Simulation summary

r2SCAN run on C₂HfTa(101̄4) surface [R3̄m] (remark: on (10−14), next to C, Hf and Ta) finished: barrier to splitting gaseous N2 in r2SCAN = 2.54 eV, energy of N2's fragments side by side in r2SCAN = 0.70 eV